According to r2SCAN ΔSCF on r2SCAN+rVV10 geometries, an F atom (in F3S; bonded to S; F-S 1.63 Å; one of 2 alike) of reacted SF4 (split into F3S (on Ru) and F (on Ru)) on pristine Ru(0001) (coverage = 0.99/nm2) (remark: not checked against measurements; other products may be lower) has a ΔEB(F 1s) + Φ(adsorbate-free surface), relative to the average over 4 F bonded to S in gaseous SF4 of -4.16 eV, an initial-state part of the F 1s shift (relative to F bonded to S in gaseous SF4, a mean over 4 such atoms, after adding the adsorbate-free surface's work function) of -0.64 eV and a final-state (screening) part of the F 1s shift (relative to F bonded to S in gaseous SF4, a mean over 4 such atoms, after adding the adsorbate-free surface's work function) of -3.52 eV.
According to HSE06 ΔSCF on r2SCAN+rVV10 geometries, an F atom (in C2F3O2; bonded to C; one of 3 alike) of reacted CF3COOH (split into C2F3O2 (on Hf) and H (on O)) on clean monoclinic HfO2(-111) surface (coverage = 0.76/nm2) (remark: not checked against measurements; other products may be lower) has a ΔBE(F 1s) vs. F bonded to C in CF3COOH(g) of -1.35 eV.